Simulation summary

Task: estimate the binary-encounter-Bethe (BEB) theory on G0W0 levels//ωB97X-D3(BJ) result for gaseous Zr(allyl)Cl3 (name: (allyl)trichlorozirconium) (remark: not checked against measurements).
Answer: electron-impact total ionization cross section (TICS) at 10 eV 0.121 Å², electron-impact total ionization cross section (TICS) at 12 eV 0.585 Å², electron-impact total ionization cross section (TICS) at 15 eV 3.57 Å², electron-impact total ionization cross section (TICS) at 20 eV 8.93 Å², electron-impact total ionization cross section (TICS) at 30 eV 16.1 Å² and electron-impact total ionization cross section (TICS) at 50 eV 21.5 Å²

Task: estimate the binary-encounter-Bethe (BEB) theory on G0W0 levels//ωB97X-D3(BJ) result for gaseous IrMeCl (name: chloro(methyl)iridium) (remark: not checked against measurements; a ground state's spin is unsure).
Answer: electron-impact total ionization cross section (TICS) at 10 eV 0.339 Å², electron-impact total ionization cross section (TICS) at 12 eV 1.24 Å², electron-impact total ionization cross section (TICS) at 15 eV 3.24 Å², electron-impact total ionization cross section (TICS) at 20 eV 6.52 Å², electron-impact total ionization cross section (TICS) at 30 eV 10.6 Å² and electron-impact total ionization cross section (TICS) at 50 eV 13.7 Å²

Q: What does binary-encounter-Bethe (BEB) theory on G0W0 levels//ωB97X-D3(BJ) give for gaseous MoSF3 (name: trifluorosulfidomolybdenum) (remark: not checked against measurements)?
A: The electron-impact total ionization cross section (TICS) at 10 eV is 0.0572 Å², the electron-impact total ionization cross section (TICS) at 12 eV is 0.270 Å², the electron-impact total ionization cross section (TICS) at 15 eV is 1.16 Å², the electron-impact total ionization cross section (TICS) at 20 eV is 3.27 Å², the electron-impact total ionization cross section (TICS) at 30 eV is 6.77 Å² and the electron-impact total ionization cross section (TICS) at 50 eV is 9.93 Å².

Task: estimate the binary-encounter-Bethe (BEB) theory on G0W0 levels//ωB97X-D3(BJ) result for gaseous WOCl4(PMe3) (name: tetrachlorooxo(trimethylphosphine)tungsten) (remark: not checked against measurements).
Answer: electron-impact total ionization cross section (TICS) at 10 eV 0.0176 Å², electron-impact total ionization cross section (TICS) at 12 eV 1.11 Å², electron-impact total ionization cross section (TICS) at 15 eV 4.92 Å², electron-impact total ionization cross section (TICS) at 20 eV 12.9 Å², electron-impact total ionization cross section (TICS) at 30 eV 23.7 Å² and electron-impact total ionization cross section (TICS) at 50 eV 32.0 Å²

Task: estimate the binary-encounter-Bethe (BEB) theory on G0W0 levels//ωB97X-D3(BJ) result for gaseous PS2 (name: phosphorus disulfide) (remark: not checked against measurements).
Answer: electron-impact total ionization cross section (TICS) at 10 eV 0.0674 Å², electron-impact total ionization cross section (TICS) at 12 eV 0.850 Å², electron-impact total ionization cross section (TICS) at 15 eV 2.68 Å², electron-impact total ionization cross section (TICS) at 20 eV 5.51 Å², electron-impact total ionization cross section (TICS) at 30 eV 8.94 Å² and electron-impact total ionization cross section (TICS) at 50 eV 11.1 Å²

Task: estimate the binary-encounter-Bethe (BEB) theory on G0W0 levels//ωB97X-D3(BJ) result for gaseous ZrH(NHMe)3 (name: hydridotris(methylamido)zirconium) (remark: not checked against measurements).
Answer: electron-impact total ionization cross section (TICS) at 10 eV 0.631 Å², electron-impact total ionization cross section (TICS) at 12 eV 2.06 Å², electron-impact total ionization cross section (TICS) at 15 eV 4.68 Å², electron-impact total ionization cross section (TICS) at 20 eV 9.81 Å², electron-impact total ionization cross section (TICS) at 30 eV 16.7 Å² and electron-impact total ionization cross section (TICS) at 50 eV 22.2 Å²

Task: estimate the binary-encounter-Bethe (BEB) theory on G0W0 levels//ωB97X-D3(BJ) result for gaseous GaCl2(dmp) (name: dichloro(3-dimethylaminopropyl)gallium) (remark: not checked against measurements).
Answer: electron-impact total ionization cross section (TICS) at 10 eV 0.0309 Å², electron-impact total ionization cross section (TICS) at 12 eV 0.846 Å², electron-impact total ionization cross section (TICS) at 15 eV 3.72 Å², electron-impact total ionization cross section (TICS) at 20 eV 9.54 Å², electron-impact total ionization cross section (TICS) at 30 eV 17.8 Å² and electron-impact total ionization cross section (TICS) at 50 eV 24.5 Å²

Q: What does binary-encounter-Bethe (BEB) theory on G0W0 levels//ωB97X-D3(BJ) give for gaseous MoPhF5 (name: pentafluoro(phenyl)molybdenum) (remark: not checked against measurements)?
A: The electron-impact total ionization cross section (TICS) at 10 eV is 0.0111 Å², the electron-impact total ionization cross section (TICS) at 12 eV is 0.586 Å², the electron-impact total ionization cross section (TICS) at 15 eV is 1.89 Å², the electron-impact total ionization cross section (TICS) at 20 eV is 6.03 Å², the electron-impact total ionization cross section (TICS) at 30 eV is 13.2 Å² and the electron-impact total ionization cross section (TICS) at 50 eV is 20.1 Å².

Q: What does binary-encounter-Bethe (BEB) theory on G0W0 levels//ωB97X-D3(BJ) give for gaseous FeF(CO) (name: carbonylfluoroiron) (remark: not checked against measurements)?
A: The electron-impact total ionization cross section (TICS) at 10 eV is 0.0969 Å², the electron-impact total ionization cross section (TICS) at 12 eV is 0.320 Å², the electron-impact total ionization cross section (TICS) at 15 eV is 0.941 Å², the electron-impact total ionization cross section (TICS) at 20 eV is 2.33 Å², the electron-impact total ionization cross section (TICS) at 30 eV is 4.66 Å² and the electron-impact total ionization cross section (TICS) at 50 eV is 6.98 Å².